Computed values

amorphous InGaZnO4, O atom (bonded to 2 In and 1 Ga; 3.91 Å from the defect) at an O vacancy holding two H (charge 0; as two H on metals; the missing O was bonded to 2 In, 1 Ga and 1 Zn; nearest metals Ga at 2.1 Å, In at 2.2 Å, Zn at 2.3 Å, In at 2.5 Å and Zn at 3.2 Å) by DFT (r2SCAN) (remark: not checked against measurements; a learned potential made the glass; with the core hole its sign may differ) → ΔE_B(O 1s, initial state) with respect to the pristine-film O average -0.38 eV, initial-state O 1s core-level shift (CLS) from the same atom's binding energy in the pristine structure 0.01 eV